First-principles data

DFT (PBEsol) run on ZrRuAl (space group P-62m, No. 189) (remark: without LO-TO splitting) finished: highest-frequency Γ mode without LO–TO splitting = 349 cm-1
DFT (PBEsol) run on TaSi2C3 (space group Cmc2_1, No. 36) (remark: without LO-TO splitting) finished: highest-frequency Γ mode without LO–TO splitting = 831 cm-1